When an O vacancy near the interface of a HfO$_2$ and SiO$_2$ bilayer on Si(001), HfO$_2$ outermost (2.2 Å into the amorphous SiO2 from interface 4, the lower (001) face of Si against SiO2, at a site bonded to 2 Si) is calculated with HISS (remark: one site in one model; one charge is only metastable; a nearby site is lower; a lower state of another sort isn't counted; the same calculation in HSE06 missed its lab check), the +2/+1 CTL with respect to the VBM of Si is -0.58 eV.
When interstitial hydrogen near the Si(001)/SiO$_2$ interface (model 2) (7.3 Å into the Si from interface 1, bonded to 2 Si at charge +1, bonded to 1 Si at charge -1) is calculated with DFT-r2SCAN (remark: one site in one model; a metastable level in HSE06; the same calculation in HSE06 missed its lab check), the +1/0 CTL with respect to the VBM of Si is 0.64 eV.